1. α-quartz silica, Al_Si–Cuᵢ, charge +1, spin 1/2, about C1 symmetry, nucleus: O with 2 Si at 1.63 to 1.66 Å, 2.4 Å from the atom with the most spin: HSE06 PAW-sphere p spin population of the atom 0.014 electrons
2. monoclinic HfO2 (P21/c), Si on Hf's site next to interstitial O, charge -1, spin 1/2, about C1 symmetry, nucleus: O with 1 Si at 1.63 Å and 1 Hf at 2.23 Å, part of the defect, 1.98 Å from the atom with the most spin: HSE06 (remark: this charge is never the stable one) PAW-sphere p spin population of the atom 0.405 electrons